Within HSE06, Ba2LaRuO6 [P-1] (at 8 GPa) (remark: not the ground state) is found to have a lowest zone-center optical phonon frequency (negative if imaginary) of 58.52 1/cm.

Within PBEsol, InGa2AlAs4 [R3m, No. 160] is found to have a computed lowest direct band-gap energy E_dir of 0.201 eV.